DFT results

Task: estimate the PBEsol on r²SCAN geometries result for P_N at the (11-20) prismatic stacking fault in GaN (gallium nitride) (#186) (with a shift of 1/2[1-101], charge 0) (remark: not checked against measurements).
Answer: E$_{seg}$ at the site nearest the fault plane, negative for binding -0.231 eV

Task: estimate the r2SCAN result for rhodium replacing silver at the intrinsic stacking fault on the (111) plane in Ag (silver) (#225) (remark: not checked against measurements).
Answer: E$_{seg}$ at the site nearest the fault plane, negative for binding 0.038 eV and E$_{seg}$ at the most stable site near the fault, negative for binding 0.000 eV

Q: What does r²SCAN (VASP) give for zirconium replacing aluminum at the intrinsic stacking fault on the (111) plane in AlN (aluminum nitride) (#216) (charge +1) (remark: not checked against measurements; uncertain by about 0.02 eV from the potential step across the fault)?
A: The dopant segregation energy at the site closest to the fault plane, taken from the side of the polar fault with the lower dopant energy, negative values meaning segregation is favored is 0.188 eV and the minimum segregation energy over sites near the planar fault, for the side of the polar fault on which the defect has the lower energy, negative if bound to the fault is -0.063 eV.

Task: estimate the RPBE on r²SCAN geometries result for tin on a tantalum site at a coherent twin boundary (CTB) on (112) in Ta (tantalum) (#229) (after sliding sideways from the ideal structure) (remark: not checked against measurements).
Answer: E$_{seg}$ at the site nearest the fault plane, negative for binding -0.067 eV

Q: What does r²SCAN (VASP) give for silicon replacing aluminum at the intrinsic stacking fault on the (111) plane in AlP (aluminum phosphide) (#216) (charge +1) (remark: not checked against measurements; uncertain by about 0.005 eV from the potential step across the fault)?
A: The dopant segregation energy at the site closest to the fault plane, taken from the side of the polar fault with the lower dopant energy, negative values meaning segregation is favored is 0.056 eV and the minimum segregation energy over sites near the planar fault, for the side of the polar fault on which the defect has the lower energy, negative if bound to the fault is 0.010 eV.

Q: What does r2SCAN give for substitutional Nb on the Ru site at the [001](110) unstable stacking fault in RuAl (ruthenium aluminide) (#221) (remark: not checked against measurements; this method probably overstates the magnetism; the straight path's top, though a path that relaxes sideways is lower)?
A: The E$_{seg}$ at the site nearest the fault plane, negative for binding is -0.061 eV and the E$_{seg}$ at the most stable site near the fault, negative for binding is -0.095 eV.

Task: estimate the PBEsol on r²SCAN geometries result for lanthanum on the tungsten sublattice at the γ$_{us}$ configuration for (110) slip by 1/2[1-11] in W (tungsten) (#229) (remark: not checked against measurements).
Answer: E$_{seg}$ at the site nearest the fault plane, negative for binding -1.429 eV

Task: estimate the PBEsol on r²SCAN geometries result for Ni on Ru's site at the coherent twin boundary on (10-12) in Ru (P63/mmc) (remark: not checked against measurements; the reference site may not be converged).
Answer: segregation energy E$_{seg}$ at the fault-plane site with the smaller atomic volume, negative if segregation is favourable -0.507 eV

Q: What does BEEF-vdW on rescaled rev-vdW-DF2 geometries give for substitutional Ag on the Si site 0.6 Å below the Ni-terminated δ-Ni$_2$Si(100) surface (axes b < a < c) (remark: the same calculation in rev-vdW-DF2 missed its lab check on pure metals)?
A: The segregation energy E$_{seg}$ with respect to the same type of site at a depth of 3.5 Å (negative if this site is favoured) is -0.55 eV.

Q: What does PBEsol on r²SCAN geometries give for Mn substituting for In at the (110) antiphase boundary in InP (indium phosphide) (#216) (after sliding sideways from the ideal structure, charge -1) (remark: not checked against measurements)?
A: The E$_{seg}$ at the site nearest the fault plane, negative for binding is 0.289 eV and the E$_{seg}$ at the most stable site near the fault, negative for binding is -0.050 eV.

Task: estimate the r²SCAN (VASP) result for manganese replacing gallium at the intrinsic stacking fault on the (111) plane in GaP (gallium phosphide) (#216) (charge -1) (remark: not checked against measurements; uncertain by about 0.005 eV from the potential step across the fault).
Answer: dopant segregation energy at the site closest to the fault plane, taken from the side of the polar fault with the lower dopant energy, negative values meaning segregation is favored -0.026 eV

Q: What does HSE06 on r²SCAN geometries give for Si on C's site at the coherent twin boundary on (111) in SiC (F-43m) (a rotation twin, charge 0) (remark: not checked against measurements)?
A: The E$_{seg}$ at the site nearest the fault plane, negative for binding is 0.005 eV and the E$_{seg}$ at the most stable site near the fault, negative for binding is -0.020 eV.